DFT results

According to DFT (r2SCAN), Na2WTe4O12 (C2/c, no. 15) has a cv at 298 K of 0.399 J/(g K).
At the r2SCAN+U level, 6H hexagonal perovskite Ba3Cr2MoO9 (at 600 K) shows a third- to second-order force ratio F3/F2 in percent at classical thermal displacements of 22, a percentage contribution of four-phonon processes to the scattering of heat-carrying phonons of 9 and a Wigner coherence term as a percentage of total κL of 16.
According to r2SCAN+SOC, p-type conduction in Sb2Se2S (R3m, no. 160) (remark: The undoped crystal's own electrons and holes change the coefficient by 10 μV/K or more up to 10¹⁸ per cm³ at 600 K and up to 10¹⁹ at 900 K, and the second set's often at heavier doping and lower temperature too. Those values hang on the gap, and on giving electrons and holes the same relaxation time. r2SCAN usually makes a gap too narrow. HSE06 gives these bands a gap of 0.55 eV) has a Seebeck coefficient α for a doping density of 1e+18/cm³ at 600 K of 314 μV/K, a Seebeck coefficient α for a doping density of 1e+19/cm³ at 600 K of 450 μV/K, a Seebeck coefficient α for a doping density of 1e+20/cm³ at 600 K of 269 μV/K and a Seebeck coefficient α for a doping density of 1e+21/cm³ at 600 K of 104 μV/K.
According to r2SCAN+U and HSE06, kutnahorite (CaMn(CO3)2) has an ε(0) of 8.7.
At the r2SCAN+rVV10 level, BiInS (C2/m) (at 300 K) shows a median group velocity vg of the heat carriers in the most thermally resistive direction of 0.84 km s⁻¹ and a median lifetime of heat-carrying phonons along the direction of lowest thermal conductivity of 43 ps.
According to DFT (r2SCAN), InGaTeO6 (P-31c) has an In-projected mean phonon frequency of 161 cm⁻¹, a Ga-projected mean phonon frequency of 241 cm⁻¹, a Te-projected mean phonon frequency of 265 cm⁻¹ and an O-projected mean phonon frequency of 483 cm⁻¹.
According to HSE06+SOC, electrons in the conduction band of Ca2As (I4/mmm, no. 139) has a maximum S²σ/τ at 300 K of 7.4 ×10¹⁰ W/(m K² s), a maximum S²σ/τ at 600 K of 15 ×10¹⁰ W/(m K² s) and a maximum S²σ/τ at 900 K of 24 ×10¹⁰ W/(m K² s).
According to r2SCAN+SOC, electrons in CaPO3F·2H2O (P-1) has a Seebeck coefficient α for a doping density of 1e+18/cm³ at 600 K of -502 μV/K, a Seebeck coefficient α for a doping density of 1e+19/cm³ at 600 K of -306 μV/K and a Seebeck coefficient α for a doping density of 1e+20/cm³ at 600 K of -130 μV/K.
According to HSE06+SOC, holes in K2ZnH4 (Pnma) has a Seebeck coefficient α for a doping density of 1e+18/cm³ at 300 K of 635 μV/K, a Seebeck coefficient α for a doping density of 1e+19/cm³ at 300 K of 437 μV/K, a Seebeck coefficient α for a doping density of 1e+20/cm³ at 300 K of 244 μV/K and a Seebeck coefficient α for a doping density of 1e+21/cm³ at 300 K of 80 μV/K.
According to HSE06+SOC, BaBi2Se4 (Cmcm) has a σaa/τ at zero doping and T = 300 K of 0.00090 ×10¹⁸ per Ω m s, a σaa/τ at zero doping and T = 600 K of 0.14 ×10¹⁸ per Ω m s, a σaa/τ at zero doping and T = 900 K of 1.0 ×10¹⁸ per Ω m s, an intrinsic b-axis conductivity normalised by the relaxation time τ at 300 K of 0.00049 ×10¹⁸ per Ω m s, an intrinsic b-axis conductivity normalised by the relaxation time τ at 600 K of 0.074 ×10¹⁸ per Ω m s and an intrinsic b-axis conductivity normalised by the relaxation time τ at 900 K of 0.48 ×10¹⁸ per Ω m s.
According to DFT (r2SCAN), CaCuScSeS2 (Cmcm) has a highest LO frequency of the IR-active modes of 346 cm⁻¹.
At the r2SCAN+SOC level, ScSbSe3 (R3m, no. 160) (remark: The undoped crystal's own electrons and holes change the coefficient by 10 μV/K or more up to 10¹⁸ per cm³ at 900 K, and the second set's often at heavier doping and lower temperature too. Those values hang on the gap, and on giving electrons and holes the same relaxation time. r2SCAN usually makes a gap too narrow. HSE06 gives these bands a gap of 0.98 eV) shows a thermoelectric power of the undoped crystal at 600 K of 162 μV/K and a thermoelectric power of the undoped crystal at 900 K of 137 μV/K.
According to r2SCAN+rVV10, ZnBeTe2 (Pmc2_1, no. 26) has a spontaneous polarization Ps of 54.9 μC/cm², a switching energy barrier ΔE (upper limit) of 251 meV per atom, a polar well depth ΔE per atom (upper bound) of 251 meV per atom, an upper bound on the theoretical polarization switching field of 40.9 MV/cm and a nonpolar reference energy per atom above the polar state of 251 meV per atom.
At the DFT (r2SCAN) level, GeSi7O16 (P3121) shows an αa (300 K) of 8.9 ppm/K, a linear thermal expansion coefficient αb at 300 K of 8.9 ppm/K and a c-axis CTE at 300 K of 3.2 ppm/K.
According to HSE06+SOC, Sn3As2Te2S4 (R-3m, no. 166) has a 300 K conductivity-to-relaxation-time ratio (undoped) of 0.052 ×10¹⁸ per Ω m s, a 600 K conductivity-to-relaxation-time ratio (undoped) of 0.71 ×10¹⁸ per Ω m s and a 900 K conductivity-to-relaxation-time ratio (undoped) of 2.3 ×10¹⁸ per Ω m s.
At the HSE06+SOC level, electrons in Ge2As2Se5 (P-3m1) shows a Seebeck coefficient α for a doping density of 1e+18/cm³ at 300 K of -491 μV/K, a Seebeck coefficient α for a doping density of 1e+19/cm³ at 300 K of -296 μV/K, a Seebeck coefficient α for a doping density of 1e+20/cm³ at 300 K of -118 μV/K and a Seebeck coefficient α for a doping density of 1e+21/cm³ at 300 K of -53 μV/K.